[GGA-PBEsol] rhombohedral ordered In₀.₄Al₀.₆N (R3m): mean atomic volume = 12.4 A^3/atom
[r²SCAN] cubic YSe (Fm-3m), on the lattice of YPo: mean nearest-neighbour distance = 3.168 Å, average Se-site bond length (6 nearest neighbors) = 3.168 Å
[HSE] trigonal Ni₂Cu₄Al₉ (P-3m1), at 20 GPa: calculated bandgap = 0.00 eV
[rev-vdW-DF2] rhombohedral VWS₃Se (R3m), on the lattice of NbWS3Se: mean nearest-neighbour distance = 2.423 Å, average V-site bond length (6 nearest neighbors) = 2.433 Å